1. Zn₂SrO₃ (Immm): rigid-ion Morse (force field) average volume per atom 12.1 Å³ per atom
2. HfLi (P4/nmm): r2SCAN average volume per atom 21.2 Å³ per atom